crystal	system	method	remark	result
gas-phase reaction Al(NEtMe)3 + HF → AlF(NEtMe)2 + HNEtMe	-	CCSD(T)//PBE0-D3(BJ)	not checked against measurements	reaction enthalpy change, ΔH_rxn (298 K) -107.1 kJ mol⁻¹
gas-phase reaction TaCl5 → TaCl4 + Cl	-	r²SCAN-D4//PBE0-D3(BJ)	-	molar enthalpy of reaction at 298 K 364.2 kJ mol⁻¹
the gas-phase reaction Si(NiPr2)(OMe)3 → Si(NHiPr)(OMe)3 + propene	-	r²SCAN-D4//PBE0-D3(BJ)	not checked against measurements	reaction enthalpy change, ΔH_rxn (298 K) 61.3 kJ mol⁻¹
the gas-phase ligand exchange AlCl3 + Al(CH3)3 → Al(CH3)Cl2 + Al(CH3)2Cl	-	PW6B95-D3(BJ)//ωB97X-D3(BJ)	not checked against measurements	enthalpy change from reactants to products at 298 K -36.6 kJ mol⁻¹
gas-phase reaction Ru(chd)(CO)2 + SiF(OH)(OSiH3)2 → RuH(OSiF(OSiH3)2)(chd)(CO)2	second reactant: a molecular model of a silanol beside a fluoride; surface modeled: silica; chd: 1,3-cyclohexadiene	PBE0-D3(BJ)//ωB97X-D3(BJ)	not checked against measurements; the path may end in a higher isomer of the product	enthalpy change from reactants to products at 298 K -29.3 kJ mol⁻¹
gas-phase reaction Sc(Me-amd)Cp2 → Sc(CH3NC(CH3)NCH2)Cp2 + H	Me-amd: N,N'-dimethylacetamidinate	PBE0-D3(BJ)	not checked against measurements	molar enthalpy of reaction at 298 K 340.3 kJ mol⁻¹; ΔS at 298 K and 1 bar 105 J/(mol K)
gas-phase reaction MoOF4 + C6H5OH → MoO(OC6H5)F3 + HF	second reactant: a molecular model of a phenolic hydroxyl; surface modeled: an oxidised carbon mask, or a resist	ωB97M-V//ωB97X-D3(BJ)	not checked against measurements	enthalpy change from reactants to products at 298 K 6.5 kJ mol⁻¹; ΔrG(100 °C, 1 bar) 12.7 kJ mol⁻¹; ΔrG(200 °C, 1 bar) 15.4 kJ mol⁻¹; ΔrG(300 °C, 1 bar) 18.0 kJ mol⁻¹; ΔrG(400 °C, 1 bar) 20.7 kJ mol⁻¹
gas-phase ligand exchange Ni(CH2CHCH2)Cp + AlH3 → NiH(CH2CHCH2) + AlH2Cp	-	r²SCAN-D4//ωB97X-D3(BJ)	not checked against measurements	enthalpy change from reactants to products at 298 K 128.6 kJ mol⁻¹
the gas-phase reaction Sr(OiPr)2 → Sr(OH)(OiPr) + propene	-	ωB97M(2)//PBE0-D3(BJ)	not checked against measurements	reaction enthalpy change, ΔH_rxn (298 K) 62.9 kJ mol⁻¹
gas-phase reaction ZnCl(OiPr) → ZnHCl + Me2CO	-	r²SCAN-D4//PBE0-D3(BJ)	not checked against measurements	reaction enthalpy change, ΔH_rxn (298 K) 69.8 kJ mol⁻¹
gas-phase insertion TiCpCl3 + SiH2 → Ti(SiH2Cl)CpCl2	-	r²SCAN-D4//ωB97X-D3(BJ)	the same calculation in ωB97M-V missed its lab check on transition metals' reaction enthalpies	enthalpy change from reactants to products at 298 K -196.2 kJ mol⁻¹
gas-phase abstraction MoH2Cp2 + Cl → MoHCp2 + HCl	-	r²SCAN-D4//ωB97X-D3(BJ)	the same calculation in ωB97M-V missed its lab check on transition metals' reaction enthalpies	enthalpy change from reactants to products at 298 K -147.6 kJ mol⁻¹
gas-phase protolysis Ru(C2H5)Cp(CO)2 + N2H4 → Ru(NH2NH)Cp(CO)2 + C2H6	-	r²SCAN-D4//ωB97X-D3(BJ)	the same calculation in ωB97M-V missed its lab check on transition metals' reaction enthalpies	enthalpy change from reactants to products at 298 K -8.9 kJ mol⁻¹
gas-phase reaction La(NiPr2)3 → La(NHiPr)(NiPr2)2 + propene	-	ωB97M-V//PBE0-D3(BJ)	not checked against measurements	reaction enthalpy change, ΔH_rxn (298 K) 82.1 kJ mol⁻¹; ΔG_rxn at 298 K and 1 bar 24 kJ mol⁻¹; ΔG_rxn at 500 K and 1 bar -18 kJ mol⁻¹; ΔG_rxn at 700 K and 1 bar -59 kJ mol⁻¹
the gas-phase reaction SiHCl3 + NH3 → SiCl3(NH2) + H2	-	r²SCAN-D4//PBE0-D3(BJ)	-	reaction enthalpy change, ΔH_rxn (298 K) -62.3 kJ mol⁻¹
protolytic elimination of HI from SiH2I2 + HCOOH to form SiH2IOCHO in the gas phase	-	r²SCAN-D4//ωB97X-D3(BJ)	-	enthalpy change from reactants to products at 298 K -5.7 kJ mol⁻¹
gas-phase reaction AlBr2Cl → AlBrCl + Br	-	PBE0-D3(BJ)	not checked against measurements	molar enthalpy of reaction at 298 K 398.5 kJ mol⁻¹; ΔS at 298 K and 1 bar 138 J/(mol K)
gas-phase reaction Al(N(CH3)2)(CH3)2 → Al(N(CH3)2)(CH3) + CH3	-	CCSD(T)//PBE0-D3(BJ)	not checked against measurements	molar enthalpy of reaction at 298 K 347.2 kJ mol⁻¹
the gas-phase abstraction HfCl4 + SiCl3 → HfCl3 + SiCl4	-	CCSD(T)//ωB97X-D3(BJ)	the same calculation in ωB97M-V missed its lab check on transition metals' reaction enthalpies; strong spin-orbit coupling is left out	enthalpy change from reactants to products at 298 K 43.6 kJ mol⁻¹
gas-phase reaction InMe2(dmp) + HF → InMeF(dmp) + CH4	dmp: 3-dimethylaminopropyl	ωB97M(2)//PBE0-D3(BJ)	not checked against measurements	reaction enthalpy change, ΔH_rxn (298 K) -129.2 kJ mol⁻¹
the gas-phase reaction SnEt4 + NH3 → SnEt3(NH2) + C2H6	-	PBE0-D3(BJ)	not checked against measurements	reaction enthalpy change, ΔH_rxn (298 K) -21.3 kJ mol⁻¹; reaction entropy change at 298 K, 1 bar 21 J/(mol K)
gas-phase reaction TaI5 → TaI4 + I	-	ωB97M(2)//PBE0-D3(BJ)	not checked against measurements	molar enthalpy of reaction at 298 K 187.3 kJ mol⁻¹
the gas-phase reaction Sn(OMe)4 → SnH(OMe)3 + HCHO	-	ωB97M-V//PBE0-D3(BJ)	not checked against measurements	reaction enthalpy change, ΔH_rxn (298 K) 99.4 kJ mol⁻¹; ΔG_rxn at 298 K and 1 bar 52 kJ mol⁻¹; ΔG_rxn at 500 K and 1 bar 17 kJ mol⁻¹; ΔG_rxn at 700 K and 1 bar -19 kJ mol⁻¹
the gas-phase reaction HF + Si(OSiH3)3 → H + SiF(OSiH3)3	second reactant: a molecular model of an E′ centre, which is a threefold Si with an unpaired electron; surface modeled: silica	ωB97M-V//ωB97X-D3(BJ)	not checked against measurements	enthalpy change from reactants to products at 298 K -130.5 kJ mol⁻¹; ΔrG(100 °C, 1 bar) -106.8 kJ mol⁻¹; ΔrG(200 °C, 1 bar) -101.3 kJ mol⁻¹; ΔrG(300 °C, 1 bar) -96.1 kJ mol⁻¹; ΔrG(400 °C, 1 bar) -91.2 kJ mol⁻¹